Simulation summary

When RuHfN (P3m1) is calculated with PBEsol, the calculated density is 12.38 g cm⁻³, the mean nearest-neighbor separation is 2.128 angstrom, the unit cell dimension a is 3.214 angstrom, the c-axis length is 4.403 angstrom and the mean Ru-site bond distance (CN = 3) is 2.106 angstrom.